Calculated properties

Calculations on the interface of SiGe (Ge fraction 0.25) with SiGe (Ge fraction 0.40625) on a (001) Si0.65625Ge0.34375 substrate with HSE06+SOC yield a conduction band step from Si0.75Ge0.25 to Si0.59375Ge0.40625 of 0.141 eV, a valence band step from Si0.59375Ge0.40625 to Si0.75Ge0.25 of -0.124 eV, a computed bandgap of Si0.75Ge0.25 of 0.967 eV and a computed bandgap of Si0.59375Ge0.40625 of 0.984 eV.
Calculations on ZrNbGe (I4/mmm) with r²SCAN yield a computed energy gap of 0.00 eV.
With r2SCAN+rVV10 with HSE06 band edges, we obtain for Fdd2 Ag2O3(010) on I-4 Cu2ZnSnS4(001) a valence band step from Cu2ZnSnS4 to Ag2O3 of -0.588 eV and a conduction band step from Cu2ZnSnS4 to Ag2O3 of -0.217 eV.
Calculations on a-SiO2/(Nd,Sm)O_x/a-HfO2 (Nd:Sm = 50:50 in the interlayer) with r²SCAN (remark: a learned potential made the glass) yield a V_t shift of -0.562 V, an increase in stack thickness of 2.79 Å and a ΔE per cation vs. crystalline oxide of -0.249 eV.
Calculations on the ZnTe(110)–TiN interface with r²SCAN yield an interfacial energy γ of 1.66 J m⁻².
Calculations on the Ga2AsSb(110)–Au interface with r²SCAN yield an interfacial energy γ of 0.395 J m⁻².
Calculations on Mo0.75W0.25Se2 on MoSe2 with r2SCAN+rVV10 with HSE06 band edges yield a conduction band step from MoSe2 to Mo0.75W0.25Se2 of 0.0836 eV.
With r2SCAN+rVV10, we obtain for tetragonal ZrO2(101)/InSe(0001) (P63/mmc) a work of interfacial separation of 0.347 J m⁻², a shortest film–substrate distance of 3.09 Å and a potential step due to the interface dipole of 0.309 eV.
Calculations on a film of cubic In2O3(100) on cubic PbSe(100) with r2SCAN+rVV10 with HSE06 band edges yield a valence band step from PbSe to In2O3 of -2.84 eV and a conduction band step from PbSe to In2O3 of -0.544 eV.
With r2SCAN+rVV10 with HSE06 band edges, we obtain for a film of trigonal CaCd2P2(0001) on trigonal SrMg2N2(0001) a valence band step from SrMg2N2 to CaCd2P2 of 0.821 eV and a conduction band step from SrMg2N2 to CaCd2P2 of -0.506 eV.
Calculations on Cu3Ga (P63/mmc) with r²SCAN yield a compression modulus of 150 GPa.
With r2SCAN+rVV10, we obtain for monoclinic TaSb2(20-1)/hexagonal BN(0001) (remark: this method failed a lab check: work of separation) a work of interfacial separation of 0.339 J m⁻².
Calculations on a PbFI/InSe van der Waals heterostructure with HSE06 with r2SCAN's spin-orbit shift yield a computed bandgap of InSe of 2.39 eV and a computed bandgap of PbFI of 2.77 eV.
With r²SCAN, we obtain for YAl2Si2 (P-3m1) a compression modulus of 83 GPa.
Calculations on a tetragonal CuAl2(110) contact to trigonal BaMg2Sb2(0001) with r2SCAN+rVV10 with HSE06 band edges (remark: this method failed a lab check: a barrier's change between two metals on one substrate) yield a barrier height Φ_Bn of 0.643 eV and a barrier height Φ_Bp of 0.523 eV.
Calculations on a BiClTe/MoTe2 van der Waals heterostructure with r2SCAN+rVV10 yield an E_bind of 14.0 meV Å⁻² and a vdW gap width of 3.79 Å.